First-principles data

compound & symmetry & case & functional & remark & result \\
\hline
monoclinic AuSF & C2/m & - & r²SCAN+D3(BJ) & - & mean distance from Au to its 3 nearest neighbours 2.303 Å \\
monoclinic Ga$_4$AsPSb$_2$ & C2/m & 1 + 1 superlattice & LDA & doubtful: it includes the strain energy of another functional's geometry & formation energy -0.03 eV per atom \\
Ge$_2$SeTe & - & ultrathin sheet, two layers, turned 180°, Se over a deeper Ge & mTASK & - & calculated band gap 0.00 eV \\
trigonal Ni$_6$MoNb & P-3m1 & 2 + 2 superlattice & MGGAC & - & density of states within about 0.4 eV of the Fermi level 0.754 states/eV per atom \\
rhombohedral Li$_2$Ni$_3$Cu$_3$ & R-3m & 2 + 2 superlattice & r2SCAN & - & density 7.159 g/cm³; mean distance to the nearest neighbour 2.462 Å; lattice constant a 4.994 Å; lattice constant c 24.52 Å; mean distance from Cu to its 12 nearest neighbours 2.513 Å; mean distance from Ni to its 12 nearest neighbours 2.486 Å \\
rhombohedral HgCN$_2$ & R-3m & - & PET-MAD-S 1.6 (machine-learned potential) & - & elastic constant C11 95.12 GPa; elastic constant C12 70.53 GPa; elastic constant C13 73.88 GPa; elastic constant C33 198.6 GPa; elastic constant C44 2.45 GPa; highest zone-centre vibration of the computed cell 1961 cm⁻¹ \\
hexagonal AlSc$_2$ & P6$_3$/mmc & - & rVV10 & - & density of states within about 0.4 eV of the Fermi level 1.153 states/eV per atom \\
Mn2Ga2Se5 & - & sheet, two layers, parallel, Se over Ga & r²SCAN+rVV10 & - & lattice constant a 3.864 Å; mean distance to the nearest neighbour 2.471 Å; height between the outermost atoms 28.82 Å; spacing of the two layers' centres 16.05 Å \\
Li2Lu2Pd2SiGe & P3m1 & 3 + 3 superlattice & PBEsol & - & bulk modulus 107 GPa \\
tetragonal GaAlTe$_2$ & P4/mmm & 1 + 1 superlattice & LDA & doubtful: it includes the strain energy of another functional's geometry & formation energy -0.25 eV per atom \\
Nb3Ta2Mo2 & R-3m & - & r2SCAN & - & density of states within about 0.4 eV of the Fermi level 0.937 states/eV per atom \\
monoclinic Zn$_2$YLaAs$_2$O$_2$ & P2$_1$/m & 2 + 2 superlattice & r2SCAN & - & median energy of the optical transitions 4.374 eV \\